Computed values

crystal  case  functional  remark  log₁₀ of the uptake selectivity ratio, TiSi<sub>2</sub>(001) over SiO<sub>2</sub>, at 150 °C
bare C54-TiSi<sub>2</sub>(001) vs. a-SiO<sub>2</sub> (4.1 OH/nm²)  initial uptake of tricarbonyl(trimethylenemethane)ruthenium after the inhibitor trimethoxy(propyl)silane (100 Pa; a layer with a one-molecule gap in each cell wherever it stays), precursor at 10 Pa  transition-state theory on rev-vdW-DF2//r2SCAN+rVV10 (no better than guessing on published processes)  this method missed its lab check on sticking probabilities; first steps on ideal surfaces, not a film's selectivity; one patch of a glass that a learned potential made; the reference surface relaxed to a lower form; the slab has a lower form; this approach missed its lab check on selectivity; uptake on TiSi2(001) is rough  8.7